Within r2SCAN ΔSCF on r2SCAN+rVV10 geometries, a surface Ti atom (bonded to 4 O, and to O of the adsorbate; 1.6 Å below the adsorbate-free surface's top heavy atom) beside the adsorbed product of the step OH* + HCOOH → O2CH* + H2O on TiO₂(001) (anatase, hydroxylated, terminal OH at 4.7 nm⁻²) (coverage 0.78 per nm²) (remark: the real surface's full reconstruction is left out; its calibration, in a metal, may not carry over; the product may have lower forms; less sure for a transition metal in a compound) is found to have a Ti 2p3/2 core ionization energy (relative to the vacuum level of the surface with no adsorbate, calibrated using one experimental peak) of 463.15 eV. A surface Ti atom (bonded to 6 Si, and to O of the adsorbate; level with the adsorbate-free surface's top heavy atom) beside reacted SOCl2 (split into S (on Si and Ti), O (on Si and Ti) and 2 × Cl (on Ti)) on clean C54-TiSi₂(001) (coverage 0.64 per nm²) was studied in r2SCAN ΔSCF on r2SCAN+rVV10 geometries (remark: its lab check passed, but had no case like this; the thin slab distorts; the surface is metastable, as it has a lower form; its calibration, in a metal, may not carry over; other products may be lower), where its binding energy of the Ti 2p3/2 photoemission line (zero at the Fermi level, calibrated using one measured line) equals 454.17 eV. Within PBEsol ΔSCF on r2SCAN+rVV10 geometries, a surface Ti atom (bonded to 5 N, and to S of the adsorbate; level with the adsorbate-free surface's top heavy atom) beside reacted SOCl2 (split into OS (on Ti) and 2 × Cl (on Ti)) on bare TiN(100) (coverage 0.86 per nm²) (remark: its lab check passed, but had no case like this; its calibration, in a metal, may not carry over; other products may be lower) is found to have a binding energy of the Ti 2p3/2 photoemission line (zero at the Fermi level, calibrated using one measured line) of 454.94 eV. A Ti atom (in C6H18N3Ti; bonded to 3 N, and to Ge of the surface) of the adsorbed product of the step Ge-H* + Ti(NMe2)4 → Ge-Ti(NMe2)3* + HNMe2 on dimerized Ge(100) (2×1) with a monolayer of H, one on each dimer atom (coverage 0.78 per nm²) was studied in HSE06 ΔSCF on r2SCAN+rVV10 geometries (remark: its lab check passed, but had no case like this; its calibration, in a metal, may not carry over; the product may have lower forms; less sure, as electrons probably drifted into a level that the hole pulls down; less sure for a transition metal in a compound), where its Ti 2p3/2 core ionization energy (relative to the vacuum level of the surface with no adsorbate, calibrated using one experimental peak) equals 460.01 eV. A surface Ti atom (bonded to 9 Ti, and to 2 Cl of the adsorbate; 0.2 Å above the adsorbate-free surface's top heavy atom) beside reacted HfCl4 (split into Cl2Hf (on Ti) and 2 × Cl (on Ti)) on adsorbate-free Ti(0001) (coverage 0.84 per nm²) was studied in PBEsol ΔSCF on r2SCAN+rVV10 geometries (remark: its lab check passed, but had no case like this; other products may be lower), where its binding energy of the Ti 2p3/2 photoemission line (zero at the Fermi level, calibrated using one measured line) equals 453.85 eV and its EB(Ti 2p3/2) − EB(substrate Ti 2p3/2) equals 0.12 eV. A Ti atom (bonded to 6 N at 2.08 to 2.37 Å; bonded to the added N; in the electrode's outer plane) at N on O's site (2.4 Å into the amorphous HfO2 from the electrode's outer plane) in a stack of amorphous HfO₂ film with TiN(001) top and bottom electrodes was studied in PBEsol ΔSCF on r2SCAN geometries (remark: atoms' shifts narrowly missed their lab check; one small model of the interface; the stack has a lower, rebuilt form; includes a wider rearrangement of the stack), where its Ti 2p3/2 CEBE (zero at EF, scale calibrated to one measured line) equals 455.62 eV, its Ti 2p core-level shift (CLS) referenced to the mean binding energy within the electrode in the absence of the defect equals 0.00 eV, its Ti 2p initial-state shift with respect to the average binding energy in the electrode interior of the defect-free stack equals 0.03 eV and its final-state contribution to the Ti 2p core-level shift relative to the mean line inside the electrode without the defect equals -0.03 eV. A Ti atom (bonded to 5 N at 1.96 to 2.19 Å and 1 Cl at 2.49 Å; bonded to the added Cl; 2.4 Å into the electrode from the electrode's outer plane) at Cl on N's site (in the electrode's outer plane) in a stack of TiN(001)/m-ZrO₂(010)/TiN(001) (+5.5 O/nm²) was studied in r2SCAN ΔSCF (remark: atoms' shifts narrowly missed their lab check; one small model of the interface), where its Ti 2p3/2 CEBE (zero at EF, scale calibrated to one measured line) equals 455.09 eV and its Ti 2p core-level shift (CLS) referenced to the mean binding energy within the electrode in the absence of the defect equals 0.04 eV.